DFT results

Ge(100)-(2×1):H with H–Ge–Ge–H dimers, surface Ge atom (bonded to 3 Ge, and to N of the adsorbate; level with the adsorbate-free surface's top heavy atom) beside the adsorbed product of the step Ge-H* + SiMe3(NMe2) → Ge-NMe2* + SiHMe3, coverage 0.78 per nm² / HSE06 ΔSCF on r2SCAN+rVV10 geometries (remark: a 3p hole stands in for the 3d one; the product may have lower forms) / core-level Ge 3d5/2 binding energy (from the vacuum level of the adsorbate-free surface, calibrated to one measured line) 33.98 eV / core-level Ge 3d5/2 binding-energy shift (relative to the substrate's own line) 0.28 eV